## BiBr₅CdClRb (P1)
HSE06 results
average distance d_avg from Cl to the 2 nearest atoms: 2.703 Å